Crystal; System; Functional; d_Pb–As (4 nearest As) [Å]
InAs (indium arsenide); Pb_In, defect charge of +1; PBEsol; 2.72